First-principles data

Formula & Space group & Case & Theory & Remark & Result \\
\hline
FeO & Pnma & - & r2SCAN+U & - & magnetic moment per atom 0.0 Bohr magnetons per atom \\
LiFe3PdGa3Al2 & P4/nmm & - & GGA-PBEsol & the magnetic order is undecided & maximum on-site magnetic moment 0.74 μ_B; magnetization 0.14 T; magnitude of the spin polarization at the Fermi level 53 %; energy advantage of parallel spin alignment over the best alternative arrangement 0.0 meV per magnetic atom \\
LiZnBeAlO4 & I-4 & - & r2SCAN+rVV10 & - & heat of formation -2.6 eV atom⁻¹ \\
Sr2VO4F & P21/c & - & r²SCAN & - & heat of formation -3.3 eV atom⁻¹ \\
AlO(NO3) & I-4 & - & HSE & - & computed band gap Eg 5.6 eV \\
CoSbF6 & P3 & - & r2SCAN+U+rVV10 & - & V/N 13 Å³ per atom \\
YZrIrO6 & P21/c & spin-unpolarized & r²SCAN & - & heat of formation -2.6 eV atom⁻¹ \\
RuOs2O6 & Pnnm & - & r²SCAN & - & magnetic moment per atom 0.0 Bohr magnetons per atom \\